Within PET-OMat-S (machine-learned potential), the Cr-W compound Cr5W4 in P-3m1 is found to have a lowest optical phonon at the zone centre (negative if imaginary) of 115.6 cm⁻¹.

Within r²SCAN, Lu2CuN3 (lutetium copper nitride) in Immm is found to have a density of states within about 0.2 eV of the Fermi level of 0.394 states/eV per atom.